r²SCAN gives GaZnF5 (space group C2/c) a volume per atom of 12 Å3/atom. r²SCAN predicts that Zr2CBi2 (space group P-3m1) has a volume per atom of 23 Å3/atom.